- Ruddlesden-Popper Sr2HfO4 (space group #139): r²SCAN lowest optical phonon frequency at Γ (imaginary shown as negative) 74.88 1/cm